First-principles data

When a wurtzite Al0.67Sc0.33N(0001) capacitor with short-circuited Mo(110) electrodes (8 cation planes thick, ordered alloy with zigzag chains of the rarer cation, bcc Mo strained to fit the film, abrupt single-domain model, with Ru in place of the metal of the electrode's first plane at its top interface, polarized toward the top interface) is calculated with LDA on r2SCAN+rVV10 geometries (remark: the same calculation in HSE06 missed its lab check; an electrode reconstructed), the electron SBH at the interface on the tail side of the polarization vector is 0.79 eV, the electron SBH at the interface on the head side of the polarization vector is 1.04 eV, the Schottky barrier for holes ΦBp (P away from the contact) is 2.01 eV and the hole barrier height for polarization directed toward the interface is 1.77 eV. When the W/o-Hf0.5Zr0.5O2/W stack in short circuit ((001)-oriented Pca2_1 film, (110)-oriented metal) (8 cation layers thick, ordered alloy, bcc W strained to match the film, abrupt single-domain model, polarization referenced to cubic fluorite, top interface with all outermost cations replaced by Sc and 1/2 O removed per outermost cation, polarization pointing toward that interface) is calculated with RPBE on r2SCAN+rVV10 geometries (remark: the same calculation in HSE06 missed its lab check; the film became distorted at an interface), the electron SBH at the interface on the tail side of the polarization vector is 1.23 eV, the electron SBH at the interface on the head side of the polarization vector is 0.71 eV, the Schottky barrier for holes ΦBp (P away from the contact) is 2.91 eV and the hole barrier height for polarization directed toward the interface is 3.43 eV. When the Cr/o-HfO2/Cr stack in short circuit ((001)-oriented Pca2_1 film, (110)-oriented metal) (t = 8 cation planes, Cr (bcc) strained to film, abrupt, single-domain, P relative to Fm-3m fluorite) is calculated with HSE06 band edges on the r2SCAN+rVV10 line-up (remark: this method missed its lab check; the electrode is strained by up to 5.4%; sensitive to spin), the electron SBH at the interface on the tail side of the polarization vector is 2.10 eV, the electron SBH at the interface on the head side of the polarization vector is 2.25 eV, the Schottky barrier for holes ΦBp (P away from the contact) is 4.04 eV and the hole barrier height for polarization directed toward the interface is 3.90 eV. When a shorted capacitor of polar (Pca21) Hf0.5Zr0.5O2 (111) between Ir(111) electrodes (6 cation planes thick, ordered alloy, fcc Ir strained to fit the film, abrupt single-domain model, polarization counted from cubic fluorite, with 1/2 O removed and 1/2 N added for each outermost cation at its top interface, polarized away from the top interface) is calculated with LDA on r2SCAN+rVV10 geometries (remark: the same calculation in HSE06 missed its lab check), the electron SBH at the interface on the tail side of the polarization vector is 1.66 eV, the electron SBH at the interface on the head side of the polarization vector is 1.91 eV, the Schottky barrier for holes ΦBp (P away from the contact) is 2.31 eV and the hole barrier height for polarization directed toward the interface is 2.06 eV. We ran HSE06 band edges on the r2SCAN+rVV10 line-up on a shorted metal-ferroelectric-metal structure of Pca2_1 Hf0.5Zr0.5O2(001) with O-terminated IrO2(100) as top and bottom electrodes (8 cation planes thick, ordered alloy, rutile IrO2 strained to fit the film, abrupt single-domain model, polarization counted from cubic fluorite, with 1/2 N added for each outermost cation at its top interface, polarized away from the top interface) (remark: this method missed its lab check; an electrode reconstructed) and found that its electron SBH at the interface on the tail side of the polarization vector is 3.39 eV, its electron SBH at the interface on the head side of the polarization vector is 2.03 eV, its Schottky barrier for holes ΦBp (P away from the contact) is 2.33 eV and its hole barrier height for polarization directed toward the interface is 3.70 eV. When the Ti/o-ZrO2/Ti stack in short circuit ((001)-oriented Pca2_1 film, (0001)-oriented metal) (single-domain film of 8 cation planes, atomically sharp contacts to hcp titanium strained to match it, polarization with respect to the cubic fluorite phase) is calculated with HSE06 band edges on the r2SCAN+rVV10 line-up (remark: this method missed its lab check; the film became distorted at an interface), the electron SBH at the interface on the head side of the polarization vector is 0.85 eV. We ran r2SCAN+rVV10 on a wurtzite Al0.67Sc0.33N(0001) capacitor with short-circuited W(110) electrodes (8 cation planes thick, ordered alloy with zigzag chains of the rarer cation, bcc W strained to fit the film, abrupt single-domain model, with 2/3 N added for each outermost cation at its top interface, polarized away from the top interface) (remark: the same calculation in HSE06 missed its lab check; an electrode reconstructed) and found that its electron SBH at the interface on the tail side of the polarization vector is 1.91 eV, its electron SBH at the interface on the head side of the polarization vector is 1.44 eV, its Schottky barrier for holes ΦBp (P away from the contact) is 1.34 eV and its hole barrier height for polarization directed toward the interface is 1.81 eV. When a shorted metal-ferroelectric-metal structure of Pca2_1 Hf0.5Zr0.5O2(001) with Ti-terminated TiN(111) as top and bottom electrodes (8 cation planes thick, ordered alloy, rock-salt TiN strained to fit the film, single domain, polarization counted from cubic fluorite, with Ga in place of all the outermost cations and 1/2 O removed for each outermost cation at its top interface, polarized toward the top interface) is calculated with LDA on r2SCAN+rVV10 geometries (remark: the same calculation in HSE06 missed its lab check; an interface reacted), the electron SBH at the interface on the tail side of the polarization vector is 0.79 eV, the electron SBH at the interface on the head side of the polarization vector is 1.37 eV, the Schottky barrier for holes ΦBp (P away from the contact) is 3.20 eV and the hole barrier height for polarization directed toward the interface is 2.63 eV. We ran RPBE on r2SCAN+rVV10 geometries on a wurtzite Ga0.67Sc0.33N(0001) film sandwiched between Ni-terminated NiAl(001) electrodes under short-circuit conditions (8 cation layers thick, ordered alloy with zigzag minority-cation chains, CsCl-type NiAl strained to match the film, abrupt interfaces, single domain) (remark: the same calculation in HSE06 missed its lab check) and found that its electron SBH at the interface on the tail side of the polarization vector is 1.82 eV, its electron SBH at the interface on the head side of the polarization vector is 1.42 eV, its Schottky barrier for holes ΦBp (P away from the contact) is 1.35 eV and its hole barrier height for polarization directed toward the interface is 1.74 eV. When a wurtzite Al0.67Sc0.33N(0001) film sandwiched between Ti-terminated TiN(111) electrodes under short-circuit conditions (8 ML (cation planes), minority cation in zigzag chains, rocksalt TiN strained in-plane to the film, sharp interfaces, single domain, interfacial metal layer of the top electrode replaced by W, P pointing toward the top interface) is calculated with RPBE on r2SCAN+rVV10 geometries (remark: the same calculation in HSE06 missed its lab check; the electrode is strained by up to 5.6%; an electrode reconstructed), the electron SBH at the interface on the tail side of the polarization vector is 0.59 eV, the electron SBH at the interface on the head side of the polarization vector is 1.30 eV, the Schottky barrier for holes ΦBp (P away from the contact) is 2.42 eV and the hole barrier height for polarization directed toward the interface is 1.72 eV.